Calculated properties

At the optPBE-vdW level, VCrCl4I2 (#12) (remark: not the ground state; doubtful: the cell and its end members may not have kept one structure) shows an energy of mixing from VCl2I and CrCl2I in the Cmcm structure of 17.32 meV/atom.